We ran LDA on PBEsol geometries on randomly distributed substitutional Zr on Si sites in ZrSi2 (Cmcm, #63) (Si-site fraction 9%, overall site fraction 5.9/100) (remark: the lattice partly rebuilt itself on relaxing) and found that its density of states at the Fermi level is 0.34 states/(eV atom). We ran ωB97M-V//ωB97X-D3(BJ) on the gas-phase dissociative electron attachment e⁻ + SbH(NHMe)2 → SbH(NHMe) + NHMe⁻ (remark: not checked against measurements) and found that its thermochemical threshold energy at 0 K is 2.04 eV. When the gas-phase formation of NbHCl4 and BH2Cl from NbCl5 and BH3 via ligand exchange is calculated with collision-limit rate theory on r2SCAN-D4//ωB97X-D3(BJ) (remark: not checked against measurements; no saddle was found, and the real rate may be far lower), the log10 of an upper bound on the rate constant in cm³ molecule⁻¹ s⁻¹ (100 °C, high-pressure limit) is -9.6, the log10 of an upper bound on the rate constant in cm³ molecule⁻¹ s⁻¹ (200 °C, high-pressure limit) is -9.4, the log10 of an upper bound on the rate constant in cm³ molecule⁻¹ s⁻¹ (300 °C, high-pressure limit) is -9.3 and the log10 of an upper bound on the rate constant in cm³ molecule⁻¹ s⁻¹ (400 °C, high-pressure limit) is -9.2. We ran HSE06-D3//r2SCAN+rVV10 on CH3 bound to hydroxylated monoclinic HfO2(-111), areal OH densities: terminal 2.3/nm², bridging 2.3/nm² (molecular adsorption, coverage 0.76 nm⁻²) (remark: not checked against measurements) and found that its adsorption energy (negative if bound) is -0.51 eV. We ran r2SCAN on oxygen at the coincidence-lattice interface of rhodium (111) with the (0001) face of β-phase Si3N4 (solute coverage 1 atom per 1.56 nm², 25:3 coincidence cell, 30° rotation, Si3N4 strained 2% and 2%) (remark: not checked against measurements; an idealized interface, with no sites tried inside the Si3N4; the host has moments that may be an artifact) and found that its free-surface segregation energy from an interstitial site in bulk Rh (negative if bound) (solute on the Rh fracture surface) is -3.20 eV. When Si(i) in zinc blende SiGe (an ordered alloy, charge +1, spin 1/2, about C1 symmetry, nucleus: Si with 4 Ge at 2.38 to 2.40 Å, 3.47 Å from the atom with the most spin) is calculated with PBEsol on HSE06 geometries (remark: this charge is never the stable one; sensitive to the k-mesh; the isotropic part lacks core polarization), the isotropic ²⁹Si hyperfine coupling a is -11.5 MHz and the axial ²⁹Si hyperfine coupling b (A∥ = a + 2b) is -0.56 MHz. We ran transition-state theory with Eckart tunneling on ωB97M-V//ωB97X-D3(BJ) on the gas-phase formation of BBr2OCHO and HBr from BBr3 and HCOOH by protonolysis (remark: this method missed its lab check on rates; overstated, as the saddle lies below the reactants) and found that its log10 of the reaction probability per collision (100 °C, high-pressure limit) is -3.7, its log10 of the reaction probability per collision (200 °C, high-pressure limit) is -4.0, its log10 of the reaction probability per collision (300 °C, high-pressure limit) is -4.2 and its log10 of the reaction probability per collision (400 °C, high-pressure limit) is -4.3. We ran HSE06 ΔSCF on r2SCAN+rVV10 geometries on a C atom (in C3H7AlO; bonded to H, O and 2 C) of the adsorbed product of the step O-H* + O-AlMe(OiPr)* → (O)2Al(OiPr)* + CH4 (earlier: AlMe2(OiPr) monomer binds at O-H and loses Me as CH4) on hydroxylated α-Al2O3(0001) (15.3 bridging OH/nm²) (surface coverage 0.73 nm⁻²) (remark: its lab check passed, but had no case like this; the product may have lower forms) and found that its core-level C 1s binding energy (from the vacuum level of the adsorbate-free surface, calibrated to one measured line) is 290.78 eV.